DFT results

HISS gives W on Al's site in wurtzite AlN (P63mc) (net spin 0 μB at charge +3 and 1 μB at charge +2) (remark: such values missed their lab check) a reorganization energy in charge state +3, from the optimized geometry of charge state +2 of 0.91 eV, a S (q = +3, from the q = +2 geometry) of 15, an effective mode energy in charge state +3, one-dimensional +3/+2 configuration coordinate of 53 meV, a reorganization energy in charge state +2, from the optimized geometry of charge state +3 of 0.88 eV, a S (q = +2, from the q = +3 geometry) of 15 and an effective mode energy in charge state +2, one-dimensional +3/+2 configuration coordinate of 50 meV.
DD-r²SCAN predicts that interstitial H in Cu2O (Pn-3m) (net spin 0 μB at charge +1 and 1 μB at charge 0, in a metastable form at charge 0) (remark: from an extrapolated curve; such values missed their lab check) has a reorganization energy in charge state 0, from the optimized geometry of charge state +1 of 0.76 eV.
DD-r²SCAN predicts that a complex of substitutional aluminum on the silicon site and hydrogen at an interstitial site in quartz (SiO2) (P3221) (net spin 0 μB at charge 0 and 1 μB at charge -1) (remark: one charge is never the lowest (negative U); such values missed their lab check) has a reorganization energy in charge state 0, from the optimized geometry of charge state -1 of 6.36 eV.
DD-r²SCAN gives Hf on Si's site next to a vacancy of N in β-Si3N4 (P63/m) (on the N site with 3 Si neighbours at a mean 1.74 Å, net spin 1 μB at charge -2 and 0 μB at charge -3) (remark: such values missed their lab check) a reorganization energy in charge state -2, from the optimized geometry of charge state -3 of 1.16 eV, a S (q = -2, from the q = -3 geometry) of 21, an effective mode energy in charge state -2, one-dimensional -2/-3 configuration coordinate of 49 meV, a reorganization energy in charge state -3, from the optimized geometry of charge state -2 of 0.72 eV, a S (q = -3, from the q = -2 geometry) of 16 and an effective mode energy in charge state -3, one-dimensional -2/-3 configuration coordinate of 35 meV.
DFT-r2SCAN predicts that a vacancy of O next to interstitial H in HfZrO4 (Pc) (on the O site with 1 Hf + 2 Zr neighbours at a mean 2.11 Å, net spin 0 μB at charge +1 and 1 μB at charge 0) (remark: one charge is never the lowest (negative U); such values missed their lab check) has a reorganization energy in charge state +1, from the optimized geometry of charge state 0 of 0.89 eV, a S (q = +1, from the q = 0 geometry) of 21, an effective mode energy in charge state +1, one-dimensional +1/0 configuration coordinate of 34 meV and an effective mode energy in charge state 0, one-dimensional +1/0 configuration coordinate of 27 meV.
HISS gives a complex of substitutional calcium on the hafnium site and hydrogen at an interstitial site in m-HfO2 (net spin 1 μB at charge -2 and 0 μB at charge -3, in a metastable form at charge -2) (remark: one charge is never the lowest (negative U); the pair isn't bound at some charges; such values missed their lab check) a reorganization energy in charge state -2, from the optimized geometry of charge state -3 of 1.91 eV, a S (q = -2, from the q = -3 geometry) of 58, an effective mode energy in charge state -2, one-dimensional -2/-3 configuration coordinate of 30 meV, a reorganization energy in charge state -3, from the optimized geometry of charge state -2 of 2.30 eV, a S (q = -3, from the q = -2 geometry) of 57 and an effective mode energy in charge state -3, one-dimensional -2/-3 configuration coordinate of 37 meV.
HISS predicts that a complex of substitutional scandium on the silicon site and a silicon-site vacancy in 4H-SiC (on the hexagonal site of Si and the quasi-cubic site of Si, net spin 3 μB at charge -2 and 2 μB at charge -3) (remark: the same atoms are lower as another defect; the spin is unsure; the pair isn't bound at some charges; such values missed their lab check) has a reorganization energy in charge state -2, from the optimized geometry of charge state -3 of 0.47 eV, a S (q = -2, from the q = -3 geometry) of 12, an effective mode energy in charge state -2, one-dimensional -2/-3 configuration coordinate of 33 meV, a reorganization energy in charge state -3, from the optimized geometry of charge state -2 of 0.49 eV, a S (q = -3, from the q = -2 geometry) of 12 and an effective mode energy in charge state -3, one-dimensional -2/-3 configuration coordinate of 35 meV.
DFT-HSE06 predicts that Be on C's site next to O on C's site in C (Fd-3m) (net spin 1 μB at charge -1 and 0 μB at charge -2) (remark: such values missed their lab check) has a reorganization energy in charge state -1, from the optimized geometry of charge state -2 of 0.25 eV, a S (q = -1, from the q = -2 geometry) of 3.4, an effective mode energy in charge state -1, one-dimensional -1/-2 configuration coordinate of 75 meV, a reorganization energy in charge state -2, from the optimized geometry of charge state -1 of 0.22 eV, a S (q = -2, from the q = -1 geometry) of 3.1 and an effective mode energy in charge state -2, one-dimensional -1/-2 configuration coordinate of 69 meV.
DD-r²SCAN predicts that a complex of carbon on a lattice site and phosphorus on a lattice site in diamond-cubic Ge (Fd-3m) (net spin 0 μB at charge +1 and 1 μB at charge 0) (remark: a lower electronic state was found; the pair isn't bound at some charges; such values missed their lab check) has a reorganization energy in charge state +1, from the optimized geometry of charge state 0 of 0.66 eV.
DFT-HSE06 predicts that a complex of substitutional aluminum on the gallium site and fluorine at an interstitial site in InGaZnO4 (P2/m) (with its cations ordered, net spin 1 μB at charge 0 and 0 μB at charge -1) (remark: such values missed their lab check) has a reorganization energy in charge state 0, from the optimized geometry of charge state -1 of 0.94 eV, a S (q = 0, from the q = -1 geometry) of 36, an effective mode energy in charge state 0, one-dimensional 0/-1 configuration coordinate of 21 meV, a reorganization energy in charge state -1, from the optimized geometry of charge state 0 of 1.53 eV, a S (q = -1, from the q = 0 geometry) of 52 and an effective mode energy in charge state -1, one-dimensional 0/-1 configuration coordinate of 26 meV.
DFT-HSE06 gives a complex of substitutional fluorine on the nitrogen site and substitutional scandium on the gallium site in wurtzite GaN (net spin 1 μB at charge +1 and 0 μB at charge 0) (remark: one charge is never the lowest (negative U); it has rearranged away from the named sites; such values missed their lab check) a reorganization energy in charge state +1, from the optimized geometry of charge state 0 of 1.29 eV, a S (q = +1, from the q = 0 geometry) of 54, an effective mode energy in charge state +1, one-dimensional +1/0 configuration coordinate of 22 meV, a reorganization energy in charge state 0, from the optimized geometry of charge state +1 of 0.95 eV, a S (q = 0, from the q = +1 geometry) of 39 and an effective mode energy in charge state 0, one-dimensional +1/0 configuration coordinate of 22 meV.
DD-r²SCAN gives Co on Ti's site in anatase TiO2 (I41/amd) (net spin 3 μB at charge 0 and 4 μB at charge -1, in a metastable form at charge 0) (remark: the same atoms are lower as another defect; a lower electronic state was found; such values missed their lab check) a reorganization energy in charge state 0, from the optimized geometry of charge state -1 of 0.95 eV, a S (q = 0, from the q = -1 geometry) of 20, an effective mode energy in charge state 0, one-dimensional 0/-1 configuration coordinate of 41 meV, a reorganization energy in charge state -1, from the optimized geometry of charge state 0 of 1.09 eV, a S (q = -1, from the q = 0 geometry) of 33 and an effective mode energy in charge state -1, one-dimensional 0/-1 configuration coordinate of 28 meV.
DFT-HSE06 predicts that O on As's site next to a vacancy of Ga in zinc-blende GaAs (F-43m) (net spin 1 μB at charge -1 and 0 μB at charge -2) (remark: such values missed their lab check) has a reorganization energy in charge state -1, from the optimized geometry of charge state -2 of 0.14 eV, a S (q = -1, from the q = -2 geometry) of 12, an effective mode energy in charge state -1, one-dimensional -1/-2 configuration coordinate of 11 meV, a reorganization energy in charge state -2, from the optimized geometry of charge state -1 of 0.23 eV, a S (q = -2, from the q = -1 geometry) of 17 and an effective mode energy in charge state -2, one-dimensional -1/-2 configuration coordinate of 13 meV.
DFT-HSE06 gives Sn on La's site in hexagonal La2O3 (P-3m1) (net spin 0 μB at charge +1 and 1 μB at charge 0, in a metastable form at charge 0) (remark: one charge is never the lowest (negative U); such values missed their lab check) a reorganization energy in charge state +1, from the optimized geometry of charge state 0 of 2.20 eV.
DFT-r2SCAN predicts that substitutional scandium on the aluminum site in α-Al2O3 (R-3c) (net spin 0 μB at charge 0 and 1 μB at charge -1) (remark: such values missed their lab check) has a reorganization energy in charge state 0, from the optimized geometry of charge state -1 of 1.09 eV, a S (q = 0, from the q = -1 geometry) of 14, an effective mode energy in charge state 0, one-dimensional 0/-1 configuration coordinate of 70 meV, an effective mode energy in charge state -1, one-dimensional 0/-1 configuration coordinate of 66 meV and a PL FWHM (0 K, hole capture, initial charge -1) of 0.72 eV.
DFT-HSE06 gives a complex of aluminum on a lattice site and sulfur on a lattice site in Si-I (net spin 0 μB at charge +1 and 1 μB at charge 0) (remark: such values missed their lab check) a reorganization energy in charge state +1, from the optimized geometry of charge state 0 of 0.27 eV, a S (q = +1, from the q = 0 geometry) of 9.5, an effective mode energy in charge state +1, one-dimensional +1/0 configuration coordinate of 29 meV, a reorganization energy in charge state 0, from the optimized geometry of charge state +1 of 0.05 eV, a S (q = 0, from the q = +1 geometry) of 3.2 and an effective mode energy in charge state 0, one-dimensional +1/0 configuration coordinate of 17 meV.
DFT-HSE06 gives Na on Zn's site next to a vacancy of O in wurtzite ZnO (P63mc) (net spin 0 μB at charge +1 and 1 μB at charge 0) (remark: one charge is never the lowest (negative U); from an extrapolated curve; such values missed their lab check) a reorganization energy in charge state 0, from the optimized geometry of charge state +1 of 1.01 eV and a S (q = 0, from the q = +1 geometry) of 56.
HISS gives substitutional carbon on the oxygen site in m-ZrO2 (on the O site with 3 Zr neighbours at a mean 2.09 Å, net spin 0 μB at charge +4 and 1 μB at charge +3) (remark: it has rearranged away from the named sites; such values missed their lab check) a reorganization energy in charge state +4, from the optimized geometry of charge state +3 of 1.42 eV, a S (q = +4, from the q = +3 geometry) of 31, an effective mode energy in charge state +4, one-dimensional +4/+3 configuration coordinate of 41 meV, a reorganization energy in charge state +3, from the optimized geometry of charge state +4 of 1.38 eV, a S (q = +3, from the q = +4 geometry) of 30 and an effective mode energy in charge state +3, one-dimensional +4/+3 configuration coordinate of 41 meV.
DFT-r2SCAN predicts that substitutional oxygen on the antimony site in zinc-blende GaSb (F-43m) (net spin 0 μB at charge +1 and 1 μB at charge 0) (remark: one charge is never the lowest (negative U); such values missed their lab check) has a reorganization energy in charge state +1, from the optimized geometry of charge state 0 of 0.29 eV, a S (q = +1, from the q = 0 geometry) of 29, an effective mode energy in charge state +1, one-dimensional +1/0 configuration coordinate of 10 meV, a reorganization energy in charge state 0, from the optimized geometry of charge state +1 of 0.16 eV, a S (q = 0, from the q = +1 geometry) of 16 and an effective mode energy in charge state 0, one-dimensional +1/0 configuration coordinate of 9 meV.
DFT-r2SCAN predicts that substitutional nitrogen on the oxygen site in tetragonal GeO2 (net spin 1 μB at charge +2 and 0 μB at charge +1, in a metastable form at charge +2) (remark: one charge is never the lowest (negative U); one charge would lose its carrier to a band; from an extrapolated curve; such values missed their lab check) has a reorganization energy in charge state +2, from the optimized geometry of charge state +1 of 1.26 eV and a S (q = +2, from the q = +1 geometry) of 30.
DFT-HSE06 predicts that substitutional silver on the germanium site in zinc-blende GeSi (F-43m) (remark: unreliable, as a larger cell changes the relaxation energy greatly) has a relaxation energy E_rel (electron capture, initial charge 0) of 0.19 eV.
DFT-r2SCAN gives a phosphorus-site vacancy in zinc-blende GaP (net spin 1 μB at charge 0 and 0 μB at charge -1) (remark: one charge is never the lowest (negative U); such values missed their lab check) a reorganization energy in charge state 0, from the optimized geometry of charge state -1 of 0.44 eV and a reorganization energy in charge state -1, from the optimized geometry of charge state 0 of 0.75 eV.
DFT-HSE06 gives substitutional scandium on the tin site in rutile SnO2 (net spin 1 μB at charge 0 and 0 μB at charge -1) (remark: from an extrapolated curve; such values missed their lab check) a reorganization energy in charge state 0, from the optimized geometry of charge state -1 of 1.04 eV and a S (q = 0, from the q = -1 geometry) of 32.
HISS gives substitutional germanium on the hafnium site in HfSiO4 (I41/amd) (net spin 1 μB at charge -1 and 0 μB at charge -2) (remark: one charge is never the lowest (negative U); such values missed their lab check) a reorganization energy in charge state -1, from the optimized geometry of charge state -2 of 1.46 eV, a S (q = -1, from the q = -2 geometry) of 37, an effective mode energy in charge state -1, one-dimensional -1/-2 configuration coordinate of 34 meV, a reorganization energy in charge state -2, from the optimized geometry of charge state -1 of 1.74 eV, a S (q = -2, from the q = -1 geometry) of 55 and an effective mode energy in charge state -2, one-dimensional -1/-2 configuration coordinate of 27 meV.
HISS gives a boron-site vacancy in c-BN (net spin 3 μB at charge 0 and 2 μB at charge -1) (remark: such values missed their lab check) a reorganization energy in charge state 0, from the optimized geometry of charge state -1 of 0.59 eV, a S (q = 0, from the q = -1 geometry) of 5.3, an effective mode energy in charge state 0, one-dimensional 0/-1 configuration coordinate of 100 meV, a reorganization energy in charge state -1, from the optimized geometry of charge state 0 of 0.62 eV, a S (q = -1, from the q = 0 geometry) of 5.2 and an effective mode energy in charge state -1, one-dimensional 0/-1 configuration coordinate of 111 meV.